Compound; Space group; Case; Method; Remark; Result
molybdenite (molybdenum(IV) sulfide); P6_3/mmc; Bi_S; DD-RSH-CAM; this method missed its lab check on levels; "0–0 transition energy for electron capture starting from charge state 0 1.24 eV; Franck-Condon shift dFC for capture of an electron by a center of charge 0 0.09 eV; mean phonon energy ħω for electron capture at q = 0 25 meV; lower bound on the electron–phonon coupling strength (Huang–Rhys S) for electron capture at defect charge 0 3.5; classical nonradiative multiphonon (NMP) barrier for electron capture in charge state 0 3.75 eV; luminescence band maximum for radiative capture of an electron by the defect with charge 0 1.15 eV"
ordered In0.125Al0.875N; Cm; Zn_Al, atomically ordered alloy, substitution at the 4b Wyckoff site, 4 neighbouring N atoms, average site–N distance 1.90 Å; DD-RSH-CAM; "a lower state may be missing; this method missed its lab check on levels"; "0–0 transition energy for electron capture starting from charge state 0 3.83 eV; Franck-Condon shift dFC for capture of an electron by a center of charge 0 0.70 eV; mean phonon energy ħω for electron capture at q = 0 65 meV; lower bound on the electron–phonon coupling strength (Huang–Rhys S) for electron capture at defect charge 0 10.8; classical nonradiative multiphonon (NMP) barrier for electron capture in charge state 0 3.46 eV; luminescence band maximum for radiative capture of an electron by the defect with charge 0 3.12 eV"
gallium(III) arsenide; -; C_Ga; HSE; this method missed its lab check on levels; "zero-phonon line (ZPL) for hole capture at q = 0 1.06 eV; Franck–Condon relaxation energy on hole trapping by the 0 charge state 0.18 eV; average phonon energy for hole capture in charge state 0 26 meV; lower bound on the HR factor for hole capture at charge 0 6.9; classical barrier ΔEb for non-radiative hole capture in the 0 charge state 1.07 eV; PL peak position for radiative hole capture by the 0 charge state 0.88 eV"
alpha-aluminum trifluoride; -; H_i; r²SCAN with HSE06 band edges; -; "zero-phonon line (ZPL) for hole capture at q = 0 6.64 eV; Franck–Condon relaxation energy on hole trapping by the 0 charge state 4.80 eV; full width at half maximum of the emission band at room temperature for hole capture at charge 0 1.23 eV"
h-BN; P63/mmc; Fe on B's site; DD-RSH-CAM; this method missed its lab check on levels; "zero-phonon line (ZPL) for hole capture at q = -1 4.71 eV; Franck–Condon relaxation energy on hole trapping by the -1 charge state 0.54 eV; average phonon energy for hole capture in charge state -1 123 meV; lower bound on the HR factor for hole capture at charge -1 4.4; classical barrier ΔEb for non-radiative hole capture in the -1 charge state 7.96 eV; PL peak position for radiative hole capture by the -1 charge state 4.16 eV"
aluminum arsenide; -; vanadium replacing aluminum; r²SCAN with HSE06 band edges; this method missed its lab check on levels; "zero-phonon line (ZPL) for hole capture at q = -1 1.84 eV; Franck–Condon relaxation energy on hole trapping by the -1 charge state 0.17 eV; average phonon energy for hole capture in charge state -1 33 meV; lower bound on the HR factor for hole capture at charge -1 5.2; classical barrier ΔEb for non-radiative hole capture in the -1 charge state 4.02 eV; full width at half maximum of the emission band at room temperature for hole capture at charge -1 0.24 eV"
tetragonal zirconium oxide; -; Pd_Zr; r²SCAN with HSE06 band edges; -; "0–0 transition energy for electron capture starting from charge state 0 2.95 eV; Franck-Condon shift dFC for capture of an electron by a center of charge 0 1.32 eV; mean phonon energy ħω for electron capture at q = 0 61 meV; lower bound on the electron–phonon coupling strength (Huang–Rhys S) for electron capture at defect charge 0 21.6; classical nonradiative multiphonon (NMP) barrier for electron capture in charge state 0 0.50 eV; 300 K emission peak width (FWHM) for capture of a CBM electron by the 0 charge state 0.73 eV"
diamond (carbon); -; K_i; DD-RSH-CAM; "the carriers may be the host's own; a lower state may be missing; not converged with the cell's size; this method missed its lab check on levels"; "zero-phonon line (ZPL) for hole capture at q = 0 2.89 eV; Franck–Condon relaxation energy on hole trapping by the 0 charge state 0.17 eV; average phonon energy for hole capture in charge state 0 93 meV; lower bound on the HR factor for hole capture at charge 0 1.9; classical barrier ΔEb for non-radiative hole capture in the 0 charge state 10.72 eV; PL peak position for radiative hole capture by the 0 charge state 2.72 eV"
alpha-Al2O3; R-3c; N on O's site; HSE; not checked against measurements; "0–0 transition energy for electron capture starting from charge state 0 5.18 eV; Franck-Condon shift dFC for capture of an electron by a center of charge 0 1.61 eV; mean phonon energy ħω for electron capture at q = 0 82 meV; lower bound on the electron–phonon coupling strength (Huang–Rhys S) for electron capture at defect charge 0 19.7; classical nonradiative multiphonon (NMP) barrier for electron capture in charge state 0 1.98 eV; luminescence band maximum for radiative capture of an electron by the defect with charge 0 3.57 eV"
α-Si3N4; P31c; C on Si's site, on the 6c site with 4 N neighbours at a mean 1.74 Å; DD-RSH-CAM; -; "zero-phonon line (ZPL) for hole capture at q = -1 4.94 eV; Franck–Condon relaxation energy on hole trapping by the -1 charge state 1.21 eV; average phonon energy for hole capture in charge state -1 86 meV; lower bound on the HR factor for hole capture at charge -1 14.0; classical barrier ΔEb for non-radiative hole capture in the -1 charge state 2.89 eV; PL peak position for radiative hole capture by the -1 charge state 3.74 eV"
rhombohedral yttrium oxyfluoride; R-3m; C_O; HSE; -; "zero-phonon line (ZPL) for hole capture at q = +1 3.33 eV; Franck–Condon relaxation energy on hole trapping by the +1 charge state 1.38 eV; average phonon energy for hole capture in charge state +1 72 meV; lower bound on the HR factor for hole capture at charge +1 19.3; classical barrier ΔEb for non-radiative hole capture in the +1 charge state 0.68 eV; PL peak position for radiative hole capture by the +1 charge state 1.94 eV"
rutile magnesium fluoride; -; In_Mg; r²SCAN with HSE06 band edges; this method missed its lab check on levels; "zero-phonon line (ZPL) for hole capture at q = 0 6.68 eV; Franck–Condon relaxation energy on hole trapping by the 0 charge state 1.94 eV; average phonon energy for hole capture in charge state 0 57 meV; lower bound on the HR factor for hole capture at charge 0 33.8; classical barrier ΔEb for non-radiative hole capture in the 0 charge state 2.89 eV; full width at half maximum of the emission band at room temperature for hole capture at charge 0 0.88 eV"
4H-silicon carbide; -; Re_Si, substitutional site 2b, coordination number 4 with C ligands, mean bond length at the site 1.89 Å; HSE; -; "zero-phonon line (ZPL) for hole capture at q = 0 1.93 eV; Franck–Condon relaxation energy on hole trapping by the 0 charge state 0.26 eV; average phonon energy for hole capture in charge state 0 86 meV; lower bound on the HR factor for hole capture at charge 0 3.1; classical barrier ΔEb for non-radiative hole capture in the 0 charge state 2.64 eV; PL peak position for radiative hole capture by the 0 charge state 1.67 eV"
ceria (CeO2); Fm-3m; interstitial Si; HSE; "a lower state may be missing; this method missed its lab check on levels"; "zero-phonon line (ZPL) for hole capture at q = +3 2.90 eV; Franck–Condon relaxation energy on hole trapping by the +3 charge state 0.97 eV; average phonon energy for hole capture in charge state +3 65 meV; lower bound on the HR factor for hole capture at charge +3 14.9; classical barrier ΔEb for non-radiative hole capture in the +3 charge state 0.96 eV; PL peak position for radiative hole capture by the +3 charge state 1.93 eV"
disilicon dinitride oxide; Cmc2_1; Na_Si; HSE; -; "0–0 transition energy for electron capture starting from charge state -2 3.62 eV; Franck-Condon shift dFC for capture of an electron by a center of charge -2 1.62 eV; luminescence band maximum for radiative capture of an electron by the defect with charge -2 2.00 eV; 300 K emission peak width (FWHM) for capture of a CBM electron by the -2 charge state 0.88 eV"
zinc-blende GeSi; -; Ce on Ge's site; r²SCAN with HSE06 band edges; "a charge may not be stable; not converged with the cell's size; not checked against measurements"; 0–0 transition energy for electron capture starting from charge state 0 0.65 eV
wurtzite beryllia; P6_3mc; Zn_i; r²SCAN with HSE06 band edges; "a lower state may be missing; the guest may have taken a host atom's site"; "zero-phonon line (ZPL) for hole capture at q = +1 5.69 eV; Franck–Condon relaxation energy on hole trapping by the +1 charge state 1.74 eV; full width at half maximum of the emission band at room temperature for hole capture at charge +1 0.98 eV"
silicon carbodiimide nitride; Aea2; B_i; DD-RSH-CAM; "a lower state may be missing; this method missed its lab check on levels"; "zero-phonon line (ZPL) for hole capture at q = 0 3.88 eV; Franck–Condon relaxation energy on hole trapping by the 0 charge state 2.16 eV; average phonon energy for hole capture in charge state 0 111 meV; lower bound on the HR factor for hole capture at charge 0 19.4; classical barrier ΔEb for non-radiative hole capture in the 0 charge state 0.34 eV; PL peak position for radiative hole capture by the 0 charge state 1.72 eV"
2H-tungsten diselenide; -; Bi_W; HSE; "a lower state may be missing; this method missed its lab check on levels"; "0–0 transition energy for electron capture starting from charge state 0 0.97 eV; Franck-Condon shift dFC for capture of an electron by a center of charge 0 0.03 eV; luminescence band maximum for radiative capture of an electron by the defect with charge 0 0.94 eV; 300 K emission peak width (FWHM) for capture of a CBM electron by the 0 charge state 0.09 eV"
cristobalite-like germanium diselenide; I-42d; As_Se; r²SCAN+rVV10 with HSE06 band edges; this method missed its lab check on levels; "zero-phonon line (ZPL) for hole capture at q = -1 1.27 eV; Franck–Condon relaxation energy on hole trapping by the -1 charge state 0.24 eV; average phonon energy for hole capture in charge state -1 29 meV; lower bound on the HR factor for hole capture at charge -1 8.1; classical barrier ΔEb for non-radiative hole capture in the -1 charge state 1.12 eV; full width at half maximum of the emission band at room temperature for hole capture at charge -1 0.27 eV"
2H-molybdenum diselenide; -; Ru_i; r²SCAN+rVV10 with HSE06 band edges; a lower state may be missing; "zero-phonon line (ZPL) for hole capture at q = -1 0.82 eV; Franck–Condon relaxation energy on hole trapping by the -1 charge state 0.09 eV; average phonon energy for hole capture in charge state -1 28 meV; lower bound on the HR factor for hole capture at charge -1 3.4; classical barrier ΔEb for non-radiative hole capture in the -1 charge state 1.43 eV; full width at half maximum of the emission band at room temperature for hole capture at charge -1 0.17 eV"
rhombohedral LN; R3c; B_i; DD-RSH-CAM; "a lower state may be missing; a less sure level; this method missed its lab check on levels"; "zero-phonon line (ZPL) for hole capture at q = +2 4.92 eV; Franck–Condon relaxation energy on hole trapping by the +2 charge state 0.84 eV; average phonon energy for hole capture in charge state +2 100 meV; lower bound on the HR factor for hole capture at charge +2 8.3; classical barrier ΔEb for non-radiative hole capture in the +2 charge state 4.99 eV; PL peak position for radiative hole capture by the +2 charge state 4.09 eV"
boron carbide; Cm; Si_i; r²SCAN with HSE06 band edges; "a lower state may be missing; the guest may have taken a host atom's site"; "zero-phonon line (ZPL) for hole capture at q = -1 2.21 eV; Franck–Condon relaxation energy on hole trapping by the -1 charge state 0.38 eV; full width at half maximum of the emission band at room temperature for hole capture at charge -1 0.43 eV"
germanium; -; Ag_Ge; DD-RSH-CAM; "an unsure finite-size correction; this method missed its lab check on levels"; 0–0 transition energy for electron capture starting from charge state 0 0.38 eV
gallium(III) phosphide; -; Ti_i; r²SCAN with HSE06 band edges; a lower state may be missing; "0–0 transition energy for electron capture starting from charge state +2 1.66 eV; Franck-Condon shift dFC for capture of an electron by a center of charge +2 0.13 eV; mean phonon energy ħω for electron capture at q = +2 33 meV; lower bound on the electron–phonon coupling strength (Huang–Rhys S) for electron capture at defect charge +2 3.9; classical nonradiative multiphonon (NMP) barrier for electron capture in charge state +2 4.56 eV; 300 K emission peak width (FWHM) for capture of a CBM electron by the +2 charge state 0.20 eV"
tetragonal hafnium dioxide; -; Fe_i; HSE; "a lower state may be missing; this method missed its lab check on levels"; "zero-phonon line (ZPL) for hole capture at q = +1 3.52 eV; Franck–Condon relaxation energy on hole trapping by the +1 charge state 0.91 eV; average phonon energy for hole capture in charge state +1 66 meV; classical barrier ΔEb for non-radiative hole capture in the +1 charge state 1.86 eV; PL peak position for radiative hole capture by the +1 charge state 2.60 eV; full width at half maximum of the emission band at room temperature for hole capture at charge +1 0.62 eV"
Aurivillius-phase SBT; Cmc2_1; Sn_Bi; r²SCAN with HSE06 band edges; this method missed its lab check on levels; "zero-phonon line (ZPL) for hole capture at q = -1 2.22 eV; Franck–Condon relaxation energy on hole trapping by the -1 charge state 1.17 eV; average phonon energy for hole capture in charge state -1 43 meV; lower bound on the HR factor for hole capture at charge -1 27.5; classical barrier ΔEb for non-radiative hole capture in the -1 charge state 0.23 eV; full width at half maximum of the emission band at room temperature for hole capture at charge -1 0.64 eV"
2H-molybdenum ditelluride; -; As_Mo; r²SCAN+rVV10 with HSE06 band edges; this method missed its lab check on levels; "zero-phonon line (ZPL) for hole capture at q = -1 0.67 eV; Franck–Condon relaxation energy on hole trapping by the -1 charge state 0.05 eV; full width at half maximum of the emission band at room temperature for hole capture at charge -1 0.12 eV"
cubic strontium titanium oxide; Pm-3m; Ru_Ti; r²SCAN with HSE06 band edges; a charge may not be stable; "zero-phonon line (ZPL) for hole capture at q = 0 2.21 eV; Franck–Condon relaxation energy on hole trapping by the 0 charge state 0.80 eV; average phonon energy for hole capture in charge state 0 86 meV; lower bound on the HR factor for hole capture at charge 0 9.3; classical barrier ΔEb for non-radiative hole capture in the 0 charge state 0.62 eV; full width at half maximum of the emission band at room temperature for hole capture at charge 0 0.64 eV"
alpha-quartz germanium oxide; -; P_O; HSE; not checked against measurements; "zero-phonon line (ZPL) for hole capture at q = -1 4.36 eV; Franck–Condon relaxation energy on hole trapping by the -1 charge state 1.15 eV; average phonon energy for hole capture in charge state -1 53 meV; lower bound on the HR factor for hole capture at charge -1 21.6; classical barrier ΔEb for non-radiative hole capture in the -1 charge state 2.24 eV; PL peak position for radiative hole capture by the -1 charge state 3.21 eV"
indium gallium zinc oxide; R3m; N_O, substitutional site 3a, coordination number 3 with Ga ligands, mean bond length at the site 1.91 Å; DD-RSH-CAM; this method missed its lab check on levels; "zero-phonon line (ZPL) for hole capture at q = -1 3.58 eV; Franck–Condon relaxation energy on hole trapping by the -1 charge state 1.08 eV; average phonon energy for hole capture in charge state -1 55 meV; lower bound on the HR factor for hole capture at charge -1 19.6; classical barrier ΔEb for non-radiative hole capture in the -1 charge state 1.44 eV; PL peak position for radiative hole capture by the -1 charge state 2.50 eV"
CaF2; Fm-3m; As on Ca's site; DD-RSH-CAM; a charge may not be stable; "zero-phonon line (ZPL) for hole capture at q = 0 8.78 eV; Franck–Condon relaxation energy on hole trapping by the 0 charge state 3.23 eV; average phonon energy for hole capture in charge state 0 33 meV; lower bound on the HR factor for hole capture at charge 0 97.1; classical barrier ΔEb for non-radiative hole capture in the 0 charge state 2.38 eV; PL peak position for radiative hole capture by the 0 charge state 5.55 eV"